DFT results

At the PBE0-D3(BJ) level, gaseous [ZrF4]2 shows a shortest Zr-F distance, centre to ligand of 1.883 angstrom, a longest center-to-ligand Zr-F distance of 2.205 angstrom, an IAO partial charge of the central Zr atom of 1.96 e, a Bader charge of the central Zr atom of 2.82 e and a distance between the two central atoms of 3.535 angstrom.
According to ωB97X-D3(BJ), gaseous ZrF4(CO)⁻ (doublet, anion of: carbonyltetrafluorozirconium) has a shortest centre–ligand Zr–F bond distance of 1.966 angstrom, a longest centre–ligand distance r$_{max}$(Zr–F) of 1.979 angstrom, a R_Zr–C of 2.263 angstrom, a smallest ∠(C–Zr–F) of 81 degrees, a largest C–Zr–F bond angle of 135 degrees and a smallest angle subtended at zirconium by two bonded fluorine atoms of 93 degrees.
At the ωB97X-D3(BJ) level, gaseous ZrF4(NMe3)⁺ (doublet, in loosely held pieces, cation of: tetrafluoro(trimethylamine)zirconium) shows a closest Zr-F distance of 1.888 angstrom and a R_Zr–N of 4.833 angstrom.
At the ωB97X-D3(BJ) level, gaseous ZrF4(OH2)⁻ (doublet, in loosely held pieces, anion of: aquatetrafluorozirconium) shows a closest Zr-F distance of 1.976 angstrom and a R_Zr–O of 3.914 angstrom.
According to ωB97X-D3(BJ), gaseous ZrF4(PMe3)⁺ (doublet, cation of: tetrafluoro(trimethylphosphine)zirconium) has a shortest centre–ligand Zr–F bond distance of 1.882 angstrom, a longest centre–ligand distance r$_{max}$(Zr–F) of 1.909 angstrom, a R_Zr–P of 3.306 angstrom, a smallest angle subtended at zirconium by two bonded fluorine atoms of 104 degrees, a widest F–Zr–F angle of 114 degrees and a smallest ∠(F–Zr–P) of 66 degrees.